Simulation summary

β-Si$_{3}$N$_{4}$ [P6$_{3}$/m], substitutional magnesium on the silicon site paired with silicon on the nitrogen site, -2 charge state, slightly distorted from Cs to C1 symmetry | HSE06 at r2SCAN's lattice (remark: further local modes may be missing) | average distance between the defect Mg atom and 3 neighboring N atoms 1.920 Å